With ωB97X-D3(BJ), we obtain for gaseous BMe2(Me-amd)⁺ (doublet, cation of: (N,N'-dimethylacetamidinato)dimethylborane) a B partial atomic charge (Hirshfeld) of 0.15 e, a net charge on each methyl ligand from Hirshfeld population analysis of -0.05 e, a q_Hirsh(N,N'-dimethylacetamidinate) of 0.94 e, a Hirshfeld spin population on the B atom of 0.02, a Hirshfeld spin on each CH₃ ligand of 0.01 and a Hirshfeld spin population on the N,N'-dimethylacetamidinato ligand of 0.97.
Calculations on gaseous BMe3(SMe2)⁺ (doublet, cation of: (dimethyl sulfide)trimethylboron) with ωB97X-D3(BJ) yield a B partial atomic charge (Hirshfeld) of 0.12 e, a least positive q_Hirshfeld on one Me ligand of 0.00 e, a most positive Hirshfeld charge of an individual coordinated methyl group of 0.26 e, a Hirshfeld charge on the SMe₂ ligand of 0.61 e, a Hirshfeld spin population on the B atom of 0.15 and a lowest methyl ligand spin population (Hirshfeld) of 0.07.
Calculations on gaseous BMe3(NHMe2)⁺ (doublet, cation of: (dimethylamine)trimethylboron) with ωB97X-D3(BJ) yield a B partial atomic charge (Hirshfeld) of 0.17 e, a least positive q_Hirshfeld on one Me ligand of 0.00 e, a most positive Hirshfeld charge of an individual coordinated methyl group of 0.24 e, a Hirshfeld charge on the NHMe₂ ligand of 0.59 e, a Hirshfeld spin population on the B atom of 0.14 and a lowest methyl ligand spin population (Hirshfeld) of 0.07.